Calculated properties

Calculations on orthorhombic Mg2SnGeN4 (space group Pmn21) with PET-OMat-S (machine-learned potential) yield a V/N of 13.1 Å3/atom.
With GGA-PBEsol, we obtain for tetragonal NbIr2Cu (space group I4/mmm) a bulk modulus B of 282 GPa.
Calculations on K2NaH2F (space group Cm) (+1.2% biaxial strain in the (001) plane) with GGA-PBEsol yield a V/N of 18.5 Å3/atom.
Calculations on hexagonal Hf4InGeN2 (space group P-6m2) with HSE yield a calculated bandgap energy of 0.00 eV.
With HSE, we obtain for monoclinic Cs2Cd2OSe2 (space group C2/m) a length of lattice vector a of 13.43 angstrom, a lattice constant b of 4.391 angstrom, a c lattice constant of 8.348 angstrom, a ρ of 5.246 g/cm3, an average distance from each atom to its closest neighbor of 2.575 angstrom and a lattice angle β of the conventional cell of 121.3 deg.
Calculations on trigonal CaAl2C2 (space group P-3m1) with DFT-LDA yield a Debye temperature from elastic constants of 872.8 K.
With r²SCAN, we obtain for orthorhombic Pb3CdTe4 (space group Pmmm) ((001)-plane biaxial strain: -2%) a length of lattice vector a of 4.437 angstrom, a lattice constant b of 6.346 angstrom, a c lattice constant of 9.188 angstrom, a ρ of 7.987 g/cm3, an average distance from each atom to its closest neighbor of 3.137 angstrom and a distance from cadmium to the closest atom in its first coordination shell of 3.076 angstrom.
Calculations on hexagonal Ti2Al (space group P63/mmc) with vdW-DF3-opt2 yield a formation enthalpy of -0.32 eV atom⁻¹.